Computed values

Formula & Space group & Case & Functional & Conduction band minimum below the vacuum level [eV] \\
\hline
Ga3AlP2Sb2 & R3m & (11-20) surface, 4.1 Å film & BEEF-vdW & 3.85 \\
Mg2Zn3STe4 & R3m & (11-20) surface, 4.3 Å film & MS0 & 2.71 \\